Calculated properties

CaSnF₆ [P3̄1c]
functional: r2SCAN+rVV10, averaged at 300 K
mean hole effective mass mh*: 21.59 mₑ

Sb(SO₄)F₃ [P2₁3]
functional: r2SCAN+rVV10, averaged at 300 K
remark: or more
mean hole effective mass mh*: 50.00 mₑ

Cs3AuI2 [Amm2]
functional: r2SCAN+rVV10, without spin-orbit coupling, averaged at 300 K, over all directions
mean hole effective mass mh*: 2.15 mₑ

Pb(SO₄)F₂ [P2₁/c]
functional: r2SCAN+rVV10, averaged at 300 K
mean hole effective mass mh*: 5.54 mₑ

Ca₂₃HgSb₈(BO₃)₈ [P3]
functional: r2SCAN, without spin-orbit coupling, averaged at 300 K, over all directions
mean hole effective mass mh*: 2.16 mₑ

chalcopyrite lithium gallium diselenide
functional: r2SCAN+rVV10, without spin-orbit coupling, averaged at 300 K, over all directions
mean hole effective mass mh*: 0.74 mₑ

Be₂GaPN₄ [Pnma]
functional: r2SCAN, without spin-orbit coupling, averaged at 300 K, over all directions
mean hole effective mass mh*: 1.68 mₑ

Ag₂MgGeS₄ [I4̄]
functional: r2SCAN, averaged at 300 K, over all directions
mean hole effective mass mh*: 2.03 mₑ